DFT (r2SCAN) run on MgLa2RhO6 [P21/c], (010) surface, 8.4 Å film finished: IP = 5.15 eV